According to DFT (r2SCAN), the neutral V_Ti defect in C49 titanium disilicide (30-atom supercell, Ti-rich conditions) has an E_f of 3.03 eV.
According to r²SCAN+SOC, the (111) surface of Sc2Ir6B (Fm-3m) (4.6 Å film) has a DOS within ~0.2 eV of EF of 0.666 states/eV per atom.
At the DFT (r2SCAN) level, Cu2MoTi5 (I4/mmm) shows a cell parameter a of 4.462 Å and a cell parameter along the c axis of 12.29 Å.
At the DFT (r2SCAN) level, SnGe7 (R3) shows a cell parameter a of 10.14 Å and a cell parameter along the c axis of 6.037 Å.
At the DFT (r2SCAN) level, BaGa2Pd5 (Immm) shows a volume of 18.5 Å³ per atom.
According to DFT (PBEsol), CoNi4Pd2 (R3m) (remark: without LO-TO splitting) has a highest-frequency Γ mode without LO–TO splitting of 292 cm⁻¹.
At the DFT (LDA) level, a 2D sheet of GeI2La2 (P-3m1) (3-layer slab) shows an electron affinity χ of 4.78 eV.
According to MACE-MPA-0 (machine-learned potential), Ni8Cu3 (C2/m) (remark: without LO-TO splitting) has a highest-frequency Γ mode without LO–TO splitting of 256 cm⁻¹.
According to DFT (PBEsol), the (110) surface of Fe2CoPt2Ni (P4mm) (5.6 Å film) has a surface energy per unit area of 2.52 J m⁻².
According to DFT (r2SCAN), the Al_Zn defect in Mg3Pt3Zn2 (P6_3/mcm) (1 out of 8) has a DOS within ~0.4 eV of EF of 0.346 states/eV per atom.
At the HSEsol level, a film with its surfaces parallel to the (010) planes of Ni2P3V4 (film thickness ca. 10 Å, Miller–Bravais indices {10-10} in the hexagonal parent, W substitution at the outermost V positions) shows an E_vac − EF of 4.33 eV.
According to MS-B86bl, Mg2Pt5AsP (P4mm) has a DOS within ~0.4 eV of EF of 0.297 states/eV per atom.
At the hybrid DFT (HSE06) level, the Si_Al defect (next to 6 Al, 2 Cu and 4 W) in Al4CuRuW2 (Pmm2) (1 out of 16) (remark: doubtful: the cells may differ in a second way, such as a distortion that only some of them made, so their differences needn't come from the stated change) shows a DOS within ~0.4 eV of EF of 0.316 states/eV per atom.
According to hybrid DFT (HSE06), the (10-10) surface of TaFeB (P-62m) (20.5 Å film) (remark: doubtful: the cells may be in different spin or electronic states, so their differences needn't come from the stated change) has an E_vac − EF of 3.98 eV.
At the DFT (r2SCAN) level, the neutral V_Al defect (10-fold site) in Al4Co2Mn (R-3m) (supercell size: 42 atoms) shows a DOS within ~0.4 eV of EF of 0.427 states/eV per atom, a spin polarization near the Fermi level of -6.92 %, a total spin moment per cell of 2.63 μB and a maximum site-projected spin moment of 3.356 μB.
According to r²SCAN+SOC, a (010) slab of LuO2 (C2/m) (3.6-Å-thick slab) has a calculated VBM–CBM gap of 3.16 eV.
At the SCAN0 level, Ag3Cd2CuGe2S4Se4 (C2) shows a calculated VBM–CBM gap of 1.98 eV.
According to BLYP, ZnGaAlO4 (Imma) has a calculated VBM–CBM gap of 3.37 eV.
At the HSEsol level, the (001) surface of CaCoF4 (I41/a) (8.2 Å film) shows a magnetic moment of 0.50 μB/atom.
At the DFT (PBEsol) level, the neutral V_Ga defect in CeGaNi (P-62m) (supercell size: 27 atoms) (remark: doubtful) shows a DOS within ~0.4 eV of EF of 2.167 states/eV per atom.
At the DFT (r2SCAN) level, AgAl2Cu2 (P4/mbm) shows a DOS within ~0.2 eV of EF of 0.240 states/eV per atom.
According to r²SCANh, spinel nickel germanate has a calculated largest spacing between adjacent energy levels near the Fermi level of 3.341 eV, a calculated ε(lowest unoccupied) − ε(highest occupied) of 3.341 eV and a maximum site-projected spin moment of 1.723 μB. As measured, it has an ordered moment of 2.2 μB (cubic, for Ni, 4.2 K).
At the DFT (PBEsol) level, the neutral B_i defect in Fe3Sn7 (Im-3m) (40-atom supercell, Fe-rich conditions) shows an E_f of 1.59 eV.
At the DFT (PBEsol) level, a (010) slab of HfN5Sc4 (Immm) (6.7-Å-thick slab) shows a surface energy per unit area of 1.52 J m⁻².
At the vdW-DF-cx level, a (001) slab of CoSSe (P2_13) (11.1-Å-thick slab) shows an E_vac − EF of 4.65 eV.
At the MACE-MPA-0 (machine-learned potential) level, Ag substituting for In in LaInAl (P31m) (1 in 9) shows an energy of substitution of 0.13 eV.
According to SevenNet-0+D3(BJ) (machine-learned potential), F6ReSr (Fm-3m) has a shear modulus (VRH average) of 18.65 GPa, a Young's modulus (Voigt–Reuss–Hill average) of 50.88 GPa, an elastic stiffness c11 of 144.9 GPa, an elastic stiffness c12 of 20.89 GPa, an elastic stiffness c44 of 5.76 GPa and a νH of 0.364.
At the DFT (r2SCAN) level, the neutral V_Sn defect in PMCA CZTS (supercell size: 32 atoms) shows an average outward relaxation of the first-neighbor shell around the defect of -0.072 Å and a largest displacement magnitude among host-lattice atoms of 0.131 Å.
At the DFT (PBEsol) level, a (11-20) slab of cadmium cyanamide (CdCN2) (R-3m) (12.3-Å-thick slab) shows a calculated minimum direct band gap of 2.246 eV.
According to hybrid DFT (HSE06), a (10-10) slab of CoRh5 (P-3m1) (4.6-Å-thick slab) has a magnetic moment of 1.56 μB/atom.
At the DFT (r2SCAN) level, a (100) slab of CuInMg2S4 (I-42m) (5.6-Å-thick slab) shows an ionization potential (IP) of 4.95 eV.
According to rVV10, Pt substituting for Sb (site 1 of 2) in hexagonal GeSb4Te7 (P-3m1) (1 in 16) has an energy of substitution of 0.50 eV.